La2Ir3CuAl4 (C222), neutral Al interstitial, 30-atom cell
functional: hybrid DFT (HSE06)
density of states N(E) averaged over approximately EF ± 0.4 eV: 0.486 states/eV per atom

HfZrCS (R3m), neutral S vacancy, 28-atom cell, from the pure elements
functional: DFT (PBEsol)
ΔEf: 4.46 eV

ordered MoS1.5Te0.5 (P-3m1, trigonal), Br_Te defect, 1 of 6 replaced
functional: r2SCAN+D3(BJ)
unit-cell edge length a: 3.241 angstrom
lattice parameter c: 25.65 angstrom
average bond length at the dopant site (3 nearest neighbors): 2.602 angstrom
per-atom volume change ΔV/V0: -0.683 %

In5AlP4Sb2 (Pmm2), neutral Sb-on-In antisite (next to 2 P and 2 Sb), 24-atom cell, from the pure elements
functional: PET-OMat-S (machine-learned potential)
ΔEf: 1.30 eV

benitoite-type BaO9Si4, Bi_Si defect (6-fold site), 1 of 8 replaced
functional: TASK
calculated width of the largest electronic gap close to EF: 5.391 eV
calculated energy gap between occupied and unoccupied states: 0.571 eV

AuGeHf4N2 (P-6m2, hexagonal), (11-20) surface, 6.4 Å thick layer
functional: hybrid DFT (HSE06)
workfunction: 3.59 eV

AsGe14Sn6 (P1, triclinic), distant pair
functional: MS2
density of states N(E) averaged over approximately EF ± 0.4 eV: 0.213 states/eV per atom

Ga3La (P6_3/mmc, hexagonal), La_Ga⁰ defect, 24-atom supercell, Ga-rich conditions
functional: DFT (r2SCAN)
ΔEf: 4.11 eV